When triclinic AlGa3Na4O8 in #1 is calculated with evGW0@PBEsol, the calculated band-gap energy is 5.84 eV.